Simulation summary

Compound	Case	Method	Remark	Result
magnesium and zirconium co-doped GaN, hexagonal BN-like polymorph with planarity enforced, 8.33% and 8.33% of cation sites respectively	epitaxial constraint: wurtzite-phase (0001), biaxial strain 0%, single quasirandom configuration, Ga$_{40}$Mg$_{4}$Zr$_{4}$N$_{48}$	PBEsol	the same calculation in HSE06 missed its lab check	computed electronic band gap (counting any defect levels) 1.6 eV
layered hexagonal (held flat) ZnO with Na on 4.17% of the cation sites and Y on 4.17% of the cation sites	stress-free, one quasi-random Zn44Na2Y2O48 cell	HSE06 on r2SCAN+rVV10 geometries	this method missed its lab check	computed electronic band gap (counting any defect levels) 2.7 eV
t-phase HfO$_{2}$ (space group P42/nmc) with 6.25 cation% Al and 6.25 cation% V	unstressed, disorder represented by a single Hf$_{28}$Al$_{2}$V$_{2}$O$_{64}$ quasirandom cell	HSE06 on r2SCAN+rVV10 geometries	not checked against measurements; the tetragonal cell is distorted, and is tetragonal only on average	computed electronic band gap (counting any defect levels) 3.9 eV
Y-doped polar orthorhombic ZrO$_{2}$ (Pca2₁) with Y on 12.5% of cation sites and charge-compensating vacancies on 3.12% of O sites	0% biaxial strain relative to the polar phase's (111) plane, lowest-energy orientation for this phase, one Zr$_{28}$Y$_{4}$O$_{62}$ SQS cell	r2SCAN	not checked against measurements	computed electronic band gap (counting any defect levels) 3.9 eV
Mg-Ti co-doped wurtzite Al$_{0.75}$Sc$_{0.25}$N with 8.33% Mg and 8.33% Ti on the cation sites	unstressed, disorder represented by a single Al$_{28}$Sc$_{12}$Ti$_{4}$Mg$_{4}$N$_{48}$ quasirandom cell	HSE06 on r2SCAN+rVV10 geometries	this method missed its lab check	computed electronic band gap (counting any defect levels) 3.1 eV
zinc and titanium co-doped AlN, hexagonal BN-like polymorph with planarity enforced, 16.7% and 16.7% of cation sites respectively	epitaxial constraint: wurtzite-phase (0001), biaxial strain +3%, single quasirandom configuration, Al$_{32}$Zn$_{8}$Ti$_{8}$N$_{48}$	HSE06 on r2SCAN+rVV10 geometries	this method missed its lab check	computed electronic band gap (counting any defect levels) 1.2 eV
polar orthorhombic (Pca21) ZrO2 with Ga on 6.25% of the cation sites and compensating vacancies on 1.56% of the O sites	clamped to the polar phase's (111) plane at 0% biaxial strain, in its own lowest orientation, one quasi-random Zr30Ga2O63 cell	HSE06 on r2SCAN+rVV10 geometries	not checked against measurements	computed electronic band gap (counting any defect levels) 5.1 eV
polar orthorhombic (Pca21) HfO2 with Be on 3.12% of the cation sites and compensating vacancies on 1.56% of the O sites	(001) film at 0% biaxial strain, one quasi-random Hf31BeO63 cell, uniform polarization reversal with oxygen crossing the cation planes, through Pbcm	HSE06 on r2SCAN+rVV10 geometries	-	computed electronic band gap (at the transition state) 4.9 eV